r2SCAN with half a core hole gives an O atom (neighbours Ga at 1.85 Å (which has 4 O), Ga at 1.86 Å (4 O), In at 2.18 Å (6 O)) in amorphous In-Ga-O with In:Ga = 1:5 (defect-free, quenched sample 6, 1 eV broadening, energy scale calibrated to ZnO's measured peak) (remark: such values missed their lab check; a learned potential made the glass) a X-ray absorption onset E_onset at the O K edge (0.25 Mb criterion) of 532.55 eV, an absorption-weighted mean photon energy ⟨E⟩ at the O K edge from 528 to 548 eV of 538.91 eV, an O K-edge XAS peak position (1st of 2 peaks) of 536.5 eV and a hν at the 2nd of 2 O K-edge absorption maxima of 544.3 eV.
HSE06 ΔSCF on r2SCAN geometries predicts that Sc on Hf's site next to Si on Hf's site in HfZrO4 (Pc) (polar orthorhombic phase, Hf and Zr in alternate (001) planes, charge -1, atom: Si with 4 O at 1.65 to 1.69 Å, part of the defect) (remark: such values missed their lab check; the frozen core may make Si's shifts 10 to 20% too large) has a ΔEB(Si 2p) relative to Si_Hf (q = 0) of -0.25 eV.
r2SCAN+rVV10 on rescaled rev-vdW-DF2 geometries gives inward transport of atomic carbon at the ScSi (010) facet terminated by scandium (axes c < a < b, 1.7 C atoms/nm², from its most stable site up to 2.15 Å deep to that 2.15 to 4.3 Å deep) (remark: not checked against measurements; a host atom moved far off its site) an overall energy barrier without zero-point correction of 1.65 eV.
ωB97M-V/C-PCM//B3LYP-D4 predicts that Ti-N scission by HCl at an oxidized Ti nitride surface (aqueous, cluster model TiF3-NH2) (3 further explicit waters, etchant at 1 mol/L, its parts already together, a path on which the metal first binds the new group) (remark: this method missed its lab check; the metal has fewer neighbors than in many solids, so may react far more easily than its film; the metal may hold too few waters; ωB97M-V's barriers on metals are below measured ones) has an activation free energy at 25 °C (largest rise from the reactants or any earlier minimum) of 66.0 kJ/mol and a log10 k (Eyring, per bond, k in s⁻¹, 25 °C, 1 M preassociated etchant) of 1.2.
GGA-PBEsol predicts that the band of the antisymmetric Si-O stretch of O bonded to Ga and Si (mixed with the Ga-O stretch of O bonded to Ga and Si; one mode per cell) at the reacting site after the step O-H* + O-SiH2(NHtBu)* → (O)2SiH2* + tBuNH2 (earlier: SiH2(NHtBu)2 binds at O-H and loses NHtBu as tBuNH2) on amorphous InGaZnO4 surface with 6.9 OH groups per nm² (1.2 nm² cell) (remark: not checked against measurements; one small patch, and a learned potential made the glass; the product may have lower forms; rough, from few k-points) has an IR intensity per cell summed over both in-plane directions of 280 km/mol.
DD-RSH-CAM predicts that a Ca_Al center in ordered In0.5Al0.5P (P-4m2, No. 115) (remark: a further charge may be stable; this method missed its lab check) has a q_max (stable charge states) of 0.00 e and a lowest value of q among the stable charge states of -1 e.
HISS gives a vanadium-for-Ga substitution in β-gallium(III) oxide (on the Ga site with 4 O neighbours at a mean 1.84 Å, net spin 0 μB at charge +2 and 1 μB at charge +1, in a metastable form at charge +1) (remark: such barriers missed their lab check, and real ones can be far lower) a classical barrier to electron trapping by the defect in charge state +2, from configuration-coordinate curves of 0.57 eV and a ΔEb for e⁻ capture (Marcus), initial charge state +2 of 0.58 eV.
r2SCAN ΔSCF on r2SCAN+rVV10 geometries predicts that a surface Rh atom (bonded to 9 Rh, and to Ga of the adsorbate; level with the adsorbate-free surface's top heavy atom; one of 2 alike) beside reacted GaCl3 (split into ClGa (on Rh) and 2 × Cl (on Rh)) on pristine Rh(111) (coverage 1.01 per nm²) (remark: its lab check passed, but had no case like this; other products may be lower) has a Rh 3d5/2 core-level binding energy (CLBE, Fermi-level reference, aligned to one measured peak) of 306.79 eV, a Rh 3d5/2 CLS relative to the substrate component of -0.43 eV, a Rh 3d5/2 core-level shift excluding final-state screening, relative to the same line of the substrate of -0.56 eV and a final-state relaxation term in BE(Rh 3d5/2) − BE(substrate Rh 3d5/2) of 0.13 eV.
LDA + Kubo-Greenwood on PBEsol geometries predicts that randomly placed Co atoms on Ni sites in NiSi2 (Fm-3m) (12.1 per 100 lattice sites, or 36% of the Ni sites, atoms at rest, averaged over directions) (remark: the extrapolation to zero broadening is over 20% unsure; the cells have too few levels near the Fermi level for a sure extrapolation; unreliable and perhaps mostly an artifact, as the method gives even the perfect crystal a sizable resistivity; functionals differ widely on it) has a residual electrical resistivity of 4.1 μΩ-cm and a residual electrical resistivity normalized by defect concentration of 0.34 μΩ cm per % of sites.
r2SCAN ΔSCF on r2SCAN+rVV10 geometries predicts that a C atom (bonded to 3 H and N; one of 8 alike) of intact adsorbed Hf(NMe2)4 on AlN(0001) with three OH and one H2O per four outermost Al atoms, one on each (coverage 1.00 per nm²) (remark: its lab check passed, but had no case like this; the slab has an unscreened polarization field; the surface is metastable, as it has a lower form; the slab's own field lowers the top's lines by roughly 0.55 eV against the substrate's; at best metastable, as a reacted form is lower) has a C 1s binding energy (referenced to the vacuum level of the adsorbate-free surface, calibrated to one measured line) of 290.28 eV.
LAK on r2SCAN geometries predicts that an O atom (of a hydroxyl; neighbours Zn at 1.93 Å (which has 4 O), Zn at 1.94 Å (4 O); H at 0.980 Å; 0.98 Å from the defect) at interstitial H (charge -1; as a hydroxyl; nearest metals Zn at 2.5 Å, Zn at 2.6 Å, Zn at 2.7 Å, In at 2.9 Å and Zn at 3.2 Å) in amorphous In-Zn-O with In:Zn = 1:1 (remark: such values missed their lab check; a learned potential made the glass; it may ionize in a larger cell; metals trap two of the electrons, and in HSE06 such forms are almost never as stable as charge +1; the sign means little, as η is near 1) has a ¹⁷O quadrupolar coupling constant C_Q of 6.06 MHz and an EFG asymmetry parameter η of 0.96.
r2SCAN meta-GGA predicts that a Zn atom (bonded to 5 O; to 4 O without the defect; 2.34 Å from the defect) at interstitial H (charge -1; as a hydroxyl; nearest metals Zn at 2.3 Å, Zn at 2.4 Å, Zn at 2.5 Å, Zn at 2.6 Å and In at 2.8 Å) in amorphous In-Ga-Zn oxide (In:Ga:Zn = 2:1:3) (remark: such values missed their lab check; a learned potential made the glass; metals trap two of the electrons, and in HSE06 such forms are almost never as stable as charge +1; includes a lasting rearrangement of the glass) has an electric quadrupole interaction constant C_Q(⁶⁷Zn) of 12.8 MHz and an EFG asymmetry parameter η of 0.14.
optB86b-vdW on r2SCAN geometries gives Fe diffusing interstitially in ruthenium monosilicide (Pm-3m, No. 221) (remark: not checked against measurements) an activation energy for migration in three dimensions of 0.23 eV and a dissolution energy of Fe at the rate-limiting saddle point (reference: bulk iron) of 5.62 eV.
HSE06 ΔSCF on r2SCAN+rVV10 geometries predicts that an F atom (bonded to B; accepting an H bond from O; one of 2 alike) of intact adsorbed BF3 on (001)-oriented monoclinic HfO2 after surface hydroxylation (7.6 × 10¹⁴ OH/cm² in bridging sites) (coverage 0.95 per nm²) (remark: not checked against measurements) has a chemical shift ΔEb of the fluorine 1s binding energy relative to fluorine bonded to boron in BF3 vapour of -3.63 eV.
rev-vdW-DF2 gives Al(CH3)2Cl adsorbed on Al-terminated θ-CuAl2(001) precovered with 3.8 (Cp) per nm² (1.83 nm² cell) (remark: the surface itself rearranges; an adsorbed state may be short-lived; the search may have missed a lower arrangement of the layer) a d_Al–C of the adsorbed species of 1.97 Å and a d_Al–Cl of the adsorbed species of 2.21 Å.
transition-state theory with Eckart tunneling on PW6B95-D3(BJ)//ωB97X-D3(BJ) gives the gas-phase oxidative addition CuCp + CH3OH → CuH(CH3O)Cp (remark: the same calculation in ωB97M-V missed its lab check on rates; may be far slower at low pressure) a log10 k_HPL at 100 °C (k in cm³/molecule/s) of -25.5, a log10 k_HPL at 200 °C (k in cm³/molecule/s) of -23.0, a log10 k_HPL at 300 °C (k in cm³/molecule/s) of -21.3 and a log10 k_HPL at 400 °C (k in cm³/molecule/s) of -20.1.